Calculated properties

tetragonal MoO₂(100)/trigonal GeO₂(101̄0), fit 2 by r2SCAN+rVV10 -> shortest distance across 1.79 Å, interface dipole 0.323 eV
Ga(111)/BeSe(110) by r2SCAN+rVV10 -> shortest distance across 2.25 Å, interface dipole -0.0452 eV
Ti₂AlC(0001)/AlN(101̄0), fit 4 by r2SCAN+rVV10 -> shortest distance across 2.10 Å, interface dipole 1.12 eV
MgO(100)/cubic C(110), fit 2 by r2SCAN+rVV10 -> shortest distance across 2.98 Å